Crystal & Symmetry & Theory & Formation energy [eV/atom] & measured \\
\hline
GeSe (germanium selenide) & C2/m & r²SCAN+rVV10 & -0.16 & GeSe (Pnma): formation enthalpy = -50.3 kJ/mol (298.15 K, fluorine combustion calorimetry) \\
In₃Ga₉O₁₇ & P6₃/mmc & r²SCAN+rVV10 & -1.98 & - \\
Cu₂S (copper(I) sulfide) & Cmcm & HSE06 & -0.30 & Cu2S (orthorhombic): formation enthalpy = -79.5 kJ/mol (298 K) \\
ZnSiAs₂ (zinc silicon arsenide) & I2₁2₁2₁ & r²SCAN+rVV10 & -0.25 & ZnSiAs2 (I-42d): formation enthalpy = -92.9 kJ/mol \\